Calculated properties

With r2SCAN+rVV10, we obtain for the reaction Ti-O + NH3 → Ti-NH2 + H-O of one molecule with one Ti-O bond in TiSi₂O₆ (amorphous) (at one 1.79 Å bond picked as typical, with the attacked Ti bonded to 4 O, and the leaving O to 1 Si and 1 Ti at an angle of 129° to the bond, before the molecule comes) (remark: a learned potential made the glass) a Bader charge of the attacked Ti of 2.29 e and a Bader charge of the leaving O of -1.36 e.